Computed values

formula; symmetry; system; theory; result
WPd2Ag; P4/mmm; silver-site gold, 25% Au; r2SCAN; "a 2.783 Å; c lattice constant 8.040 Å; doped-site bond distance d_avg, averaged over the 12 nearest neighbours 2.853 Å; relative variation of the volume per atom 0.238 %"
Ag6SiSO8; I4_1/amd; silver-site zirconium (5-fold site), 1 in 12; r2SCAN; "a 6.893 Å; c lattice constant 18.89 Å; doped-site bond distance d_avg, averaged over the 2 nearest neighbours 1.988 Å; relative variation of the volume per atom 3.300 %"
Cd2OSe; Pnma; selenium-site tellurium, 12.5% Te; r2SCAN; "a 6.147 Å; unit-cell parameter b 3.828 Å; c lattice constant 14.04 Å; doped-site bond distance d_avg, averaged over the 5 nearest neighbours 2.899 Å; relative variation of the volume per atom 1.630 %"
rock salt SrO; Fm-3m; oxygen-site silicon, 1 in 16; r2SCAN; "a 5.262 Å; doped-site bond distance d_avg, averaged over the 6 nearest neighbours 2.852 Å; relative variation of the volume per atom 5.474 %"